Calculated properties

GaAl2N3 (Cm), Hg-on-Al substitution (site 4 of 4), 1 in every 12 substituted; SCAN (remark: doubtful: it includes the strain energy of another functional's geometry); substitution energy E_sub: 7.85 eV
In3Ga3Se2Te4 (Cm), Br substituting for Te (site 2 of 4), 1 in 12; PBE+D3(BJ) (remark: doubtful); substitution energy E_sub: -0.11 eV
Hg3SeTe2 (P3m1), I-on-Se substitution, 1 in every 4 substituted; rev-vdW-DF2 (remark: doubtful: it includes the strain energy of another functional's geometry); substitution energy E_sub: -0.40 eV
In3GaSbP3 (R3m), Cd-on-Ga substitution, 1 in every 4 substituted; DFT-LDA (remark: doubtful); substitution energy E_sub: 0.74 eV
ZrSiC2 (R3m), N substituting for C (next to 1 Si), under +3.6% of biaxial strain in the (0001) plane (on the ordered crystal's own axes), 1 in 14; DFT (PBEsol); substitution energy E_sub: -2.48 eV
Cd4S3Te (R-3m), In-on-Cd substitution (next to 6 S), 1 in every 16 substituted; r²SCAN+D3(BJ); substitution energy E_sub: 0.05 eV
TaCuS2 (P6_3mc), Zr-on-Ta substitution, 1 in every 8 substituted; DFT (PBE); substitution energy E_sub: -1.35 eV
Mg2BeCd2Te5 (Cm), Sb-on-Te substitution (site 3 of 5), 1 in every 15 substituted; DFT (PBE); substitution energy E_sub: 2.05 eV
SnPtSe4 (P-3m1), Al-on-Sn substitution, 1 in every 4 substituted; PET-OMat-S (machine-learned potential) (remark: doubtful: it includes the strain energy of another functional's geometry); substitution energy E_sub: -0.92 eV
InAlN2 (P3m1), Ga substituting for Al (site 1 of 3), 1 in 9; PET-OMat-S+D3(BJ) (machine-learned potential); substitution energy E_sub: 1.67 eV
InAlPSb (P-4m2), Si-on-P substitution (next to 4 Al), 1 in every 8 substituted; DFT-LDA (remark: doubtful: it includes the strain energy of another functional's geometry); substitution energy E_sub: 1.64 eV
ReO3 (P6_322), Ta-on-Re substitution, (0001)-oriented, in-plane biaxial strain of +1.5%, 1 of 6 sites doped; DFT (r2SCAN); substitution energy E_sub: -4.10 eV
WMoSe2Te2 (P3m1), Nb-on-W substitution, 1 in every 4 substituted; DFT (r2SCAN) (remark: doubtful: it includes the strain energy of another functional's geometry); substitution energy E_sub: -1.23 eV
WHfS2Te2 (P-6m2), P-on-Te substitution, 1 in every 8 substituted; PBE+D3(BJ); substitution energy E_sub: 0.32 eV
MgCdZn2S4 (R3m), Al-on-Zn substitution (site 2 of 2), 1 in every 8 substituted; DFT (PBE) (remark: doubtful); substitution energy E_sub: 0.70 eV
K2NiF4-type Rb2MgF4, Na-on-Mg substitution, 1 in every 5 substituted; DFT (PBE) (remark: doubtful: it includes the strain energy of another functional's geometry); substitution energy E_sub: 5.34 eV